ullmannite-type IrSbSe by SCAN -> calculated band gap 1.36 eV
Cu2HgTiSe4 (space group I-42m) by HSE06 -> calculated band gap 0.98 eV